Calculated properties

r2SCAN predicts that CaIrO3-type sodium magnesium trifluoride has an avg. Bader charge (Na) of 0.90 e, an avg. Bader charge (Mg) of 1.79 e and an avg. Bader charge (F) of -0.90 e.
r2SCAN gives the tantalum chromium gallium carbide Ta3CrGa2C2 (P3m1, No. 156) a N_5d(E_F) of Ta in states/(eV·Ta atom) of 0.59, a N_3d(E_F) of Cr in states/(eV·Cr atom) of 0.63, a N_4s(E_F) of Ga in states/(eV·Ga atom) of 0.008, a N_4p(E_F) of Ga in states/(eV·Ga atom) of 0.11 and a N_2p(E_F) of C in states/(eV·C atom) of 0.061.
r2SCAN predicts that the copper germanide Cu8Ge3 (C2/m, No. 12) has a nearest-neighbour Cu–Ge distance of 2.53 Å and a first-neighbor distance r(Cu–Cu) of 2.56 Å.
r2SCAN gives LiHfAu (P4/nmm) a total DOS at the Fermi energy calculated with SOC of 0.57 per eV per atom.
r2SCAN gives K2CdZnF6 (Fm-3m) an occupation n_2p per F atom of 5.8 and a centre of gravity of the occupied F 2p states with respect to the top of the valence band of -2.57 eV.
r2SCAN gives CuAl3P2Se2 (P-4m2, No. 115) an energy offset between the first and second valence bands of 0.00 eV.
r2SCAN predicts that CoRh4ZnGa2 (P4/mmm) has an occupation n_3d per Co atom of 7.5, an occupied Co 3d band center relative to the Fermi level of -3.05 eV, an occupation n_4d per Rh atom of 8.5, an occupied Rh 4d band center relative to the Fermi level of -2.63 eV, an occupation n_3d per Zn atom of 10 and an occupied Zn 3d band center relative to the Fermi level of -7.22 eV.
r2SCAN+rVV10 predicts that In2SnBr2Cl2 (C2/m) has an avg. Bader charge (In) of 0.76 e, an avg. Bader charge (Sn) of 1.28 e, an avg. Bader charge (Br) of -0.67 e and an avg. Bader charge (Cl) of -0.73 e.
r2SCAN gives intermetallic Ca2GaSn (Amm2, No. 38) a total DOS at the Fermi energy calculated with SOC of 0.27 per eV per atom.
r2SCAN gives intermetallic Mg2HfPd2 (Cmmm, No. 65) an absolute value of the nuclear quadrupole coupling constant of hafnium of 394 MHz, a Hf NQR frequency ν_NQR (highest line) of 83.9 MHz, an electric field gradient V_zz at Pd of -2.39 ×10²¹ V/m², a η of the EFG at Pd of 0.70, an absolute value of the nuclear quadrupole coupling constant of palladium of 38.1 MHz and a Pd NQR frequency ν_NQR (highest line) of 10.6 MHz.
r2SCAN predicts that the calcium cobalt tin carbide Ca2Co2Sn2C (C2/m, No. 12) has a total DOS at the Fermi energy calculated with SOC of 0.37 per eV per atom.
r2SCAN+rVV10 predicts that C9H12N4S2 (Fdd2) has an avg. Bader charge (C) of 0.46 e, an avg. Bader charge (H) of 0.10 e, an avg. Bader charge (N) of -1.30 e and an avg. Bader charge (S) of -0.07 e.
GW (G0W0 from r2SCAN) predicts that zircon-type scandium(III) phosphate has a calculated direct gap E_g^dir of 8.28 eV, a VBM quasiparticle weight Z of 0.79 and a quasiparticle renormalization factor Z at the CBM of 0.78.
r2SCAN gives the cesium gadolinium oxide CsGdO2 (R-3m, No. 166) an energy offset ΔE to the next same-spin valence band of 0.00 eV.
r2SCAN gives intermetallic Ta3VMo8 (Immm, No. 71) an abs. cross section per particle volume (small sphere in water, 400–700 nm) of 10 μm²/μm³ and an abs. cross section per particle volume (small sphere in water, 700–1350 nm) of 4.0 μm²/μm³.
r2SCAN predicts that FeCo5 (P-62m) has an Im ε_inter at ħω = 0.5 eV of 41, an Im ε_inter at ħω = 0.75 eV of 27, an Im ε_inter at ħω = 1 eV of 30, an Im ε_inter at ħω = 1.25 eV of 25, an Im ε_inter at ħω = 1.5 eV of 26 and an Im ε_inter at ħω = 2 eV of 33.